Computed values

Within r2SCAN+rVV10, TaMoSe4 in P-6m2 is found to have a states at the Fermi level of 0.25 per eV per atom.
Y3NiPt2In3 in P-62m was studied in r²SCAN, where its states at the Fermi level equals 0.80 per eV per atom.